Calculated properties

Compound  Symmetry  Functional  Density of states at the Fermi level [per eV per atom]
NiScSn2  Cmcm  r²SCAN  0.42
InPdPtZn  F-43m  r²SCAN  0.35
Ge5Ni3Sr2  Ibam  r²SCAN  0.36
BaSrCu3CmO7  Pmm2  r²SCAN+U  0.20